Computed values

At the RPBE level, the C2Nb2Ta(1 0 3) surface (Immm) (slab: large) shows an energy of adsorption of OH (GGA-RPBE) of -1.022 eV. According to DFT-r2SCAN, As2CaZr (R-3m) has a modulus of rigidity (G) of 52 GPa and a Young's modulus E of 127 GPa. At the DD-RSH-CAM with spin-orbit coupling level, ordered In1.5Ga0.5O3 (Ia-3) shows a theoretical band gap of 3.8 eV. According to DFT-r2SCAN, Mo8O48OsSc15 (Fmm2) (remark: the magnetic order is undecided) has a magnetic moment of 0.0 μ_B/atom. At the DFT-r2SCAN level, MgCd (Pmma) shows a bulk modulus K of 51 GPa. At the r2SCAN+rVV10 level, Ca4HfN4 (P-1) shows a crystallographic density Dx of 4.38 g cm⁻³, a decomposition energy (negative if stable) of -5 meV atom⁻¹ and a crystal binding energy relative to isolated atoms of 5.26 eV atom⁻¹. According to DFT-r2SCAN, α-GeTe (R3m) has a magnetic moment of 0.0 μ_B/atom. At the DFT-r2SCAN level, Ge16Ni47Si (I4/mmm) shows a modulus of rigidity (G) of 97 GPa and a Young's modulus E of 252 GPa.